First-principles data

The band of the Ge-Si stretch of SiH3 bonded to Ge (mixed with the motion of the slab's own bonds; one mode per cell) at the reacting site after the step SiH4(g) → SiH3* + H* (at neighbouring atoms of two dimers in one row (bare Si and bare Ge)) on silicon (001) (clean, 2x1 reconstruction) (slab model with a cell area of 2.4 nm²) was studied in DFT (PBEsol) (remark: the product may have lower forms), where its harmonic wavenumber equals 342 cm-1.
The band of the twist of CH2 bonded to two C (one mode per cell) at the reacting site after the step O-H* + Si(nPr)(OMe)3 → O-Si(nPr)(OMe)2* + MeOH on amorphous SiO2 with 4.1 OH per nm² (1.5 nm² cell) was studied in rev-vdW-DF2 (remark: such values missed their lab check in r2SCAN+rVV10; one small patch, and a learned potential made the glass; the product may have lower forms), where its harmonic wavenumber equals 1293 cm-1.